Simulation summary

When Au substituting for Zn in Cd3ZnO4 (space group Pmn21) (1 in 4) is calculated with r2SCAN (remark: doubtful: it includes the strain energy of another functional's geometry), the energy of substitution is 4.5 eV.
When Na substituting for Ca (site 1 of 3) in SrCa5O6 (space group C2/m) (1 in 15) is calculated with PBEsol, the energy of substitution is 4.6 eV.
We ran r2SCAN+rVV10 on Si substituting for Ge in ScNi9Ge2 (space group P4/mmm) (1 in 8) and found that its energy of substitution is -0.7 eV.
When ruthenium at the iridium position (RuIr) in CoGa4Ir2 (space group #166) (1 in 8) is calculated with PBEsol, the energy of substitution is 0.6 eV.
We ran HSE06 on boron at the carbon position (B_C) in CV3Zr3 (space group #227) (1 in 4) and found that its energy of substitution is 1.2 eV.
When boron at the silicon position (BSi) (site 3 of 5) in C8Si5Ta3 (space group #6) (1 in 10) is calculated with PET-MAD-S 1.6 (machine-learned potential), the energy of substitution is 1.1 eV.
When indium at the palladium position (InPd) in Al3GePd3Pt (space group #146) (1 in 12) is calculated with r2SCAN+SOC (remark: doubtful: it includes the strain energy of another functional's geometry), the energy of substitution is 3.2 eV.
When Zn substituting for Al in Sr3TaAl2O9 (space group P-3m1) (1 in 6) is calculated with PBEsol, the energy of substitution is 6.5 eV.
When tantalum at the molybdenum position (TaMo) in Mo2O8Zr (space group #12) (1 in 8) is calculated with HSE06 (remark: doubtful: it includes the strain energy of another functional's geometry), the energy of substitution is -1.2 eV.
We ran PET-OMAD-S (machine-learned potential) on cadmium at the indium position (CdIn) (site 1 of 2) in AlAs4GaIn2 (space group #156) (1 in 8) and found that its energy of substitution is 0.6 eV.
We ran PET-OMat-S (machine-learned potential) on nickel at the palladium position (NiPd) (5-fold site) in Pd3Si4Y2Zn (space group #115) (1 in 12) and found that its energy of substitution is -0.1 eV.
We ran HSE06 on molybdenum at the titanium position (MoTi) in AlCTi2 MAX phase (space group #194) (1 in 16) (remark: doubtful: it includes the strain energy of another functional's geometry) and found that its energy of substitution is 0.8 eV.
When antimony at the hafnium position (SbHf) in c-Hf3N4 (1 in 12) is calculated with MS0 (remark: doubtful: it includes the strain energy of another functional's geometry), the energy of substitution is 7.3 eV.
When tin at the lead position (SnPb) in Cl6CrCs2Pb (space group #87) (1 in 4) is calculated with HSE06 (remark: doubtful: it includes the strain energy of another functional's geometry), the energy of substitution is 0.6 eV.
We ran HSE06 on Mn substituting for Si in Ni3Si (space group Pm-3m) (1 in 8) (remark: doubtful) and found that its energy of substitution is -0.3 eV.
We ran HSE06 on aluminum at the indium position (AlIn) (site 1 of 3) in As2Ga3In3Sb4 (space group #156) (1 in 9) (remark: doubtful: it includes the strain energy of another functional's geometry) and found that its energy of substitution is -0.3 eV.